DFT results

formula; symmetry; case; theory; result
Ca2P2O7; P21/c; at 300 K; r²SCAN; "3rd-order/2nd-order force ratio in percent for thermal displacements with classical statistics 13; Γ_4ph as a percentage of Γ_total for heat-carrying phonons 18; percentage of κ_lat carried by phonon coherences 45"
Y2CrO6; C2/c; electrons; HSE06+SOC; "(PF/τ)_max (300 K) 9.3 ×10¹⁰ W/(m K² s); (PF/τ)_max (600 K) 17 ×10¹⁰ W/(m K² s); (PF/τ)_max (900 K) 19 ×10¹⁰ W/(m K² s)"